DFT results

r²SCAN+rVV10//rev-vdW-DF2 gives the reaction MoH2Cp2* → MoHCp2* + H* on Mo(110) precovered with 11.4 NH per nm² (1.75 nm² cell) (remark: the same calculation in rev-vdW-DF2 missed its lab check on clean surfaces' barriers; it may split as it lands) an activation energy from the adsorbed reactant of 1.80 eV.
optB88-vdW//rev-vdW-DF2 predicts that the dissociation step *Ru(C$_2$H$_5$)(CO)$_2$ → *Ru(C$_2$H$_5$)(CO) + *CO on the (10$\bar{1}$5) facet of Ru (remark: the same calculation in rev-vdW-DF2 missed its lab check) has an activation energy from the adsorbed reactant of 0.02 eV.